formula	symmetry	functional	formation enthalpy [eV atom⁻¹]
Bi3ScTi3O12	Pc	r²SCAN	-2.6